First-principles data

ordered In₀.₂₅Ga₀.₇₅Se₀.₈₇₅S₀.₁₂₅ in P3m1, ε_biax = +1% in the (0001) plane / PET-MAD-S 1.6+D3(BJ) (machine-learned potential) / average volume per atom: 25.5 Å3/atom